Within r2SCAN, orthorhombic TaMg2N3(100) (No. 36) (outermost layer Mg, subsurface N, from the bulk band edges) is found to have an electron affinity χ of 1.6 eV. tetragonal CaSr2SbN(001) (No. 123) (outermost layer half a layer of Sr2N, subsurface CaSb, from the bulk band edges) was studied in HSE06, where its electron affinity χ equals 1.3 eV. tetragonal GaBiSr2O6(001) (No. 87) (outermost layer Sr2O2, subsurface BiGaO4, from the bulk band edges) was studied in r2SCAN, where its electron affinity χ equals 3.3 eV. Within r2SCAN+U, cubic MnSrO3(110) (No. 221) (outermost layer half a layer of O, subsurface SrMnO, from the bulk band edges) is found to have an electron affinity χ of 5.7 eV.